Calculations on a surface Co atom (bonded to H and 9 Co; level with the adsorbate-free surface's top heavy atom; one of 4 alike) beside reacted CoCp2 (split into C10H8Co (on Co) and 2 × H (on Co)) on bare Co(0001) (coverage 1.19 per nm²) with PBEsol ΔSCF on r2SCAN+rVV10 geometries (remark: its lab check passed, but had no case like this; its calibration, in a metal, may not carry over; other products may be lower; about the mean of a spin-split line) yield a Co 2p3/2 core-electron binding energy (CEBE) from E_F on a scale anchored to one measured line of 778.20 eV.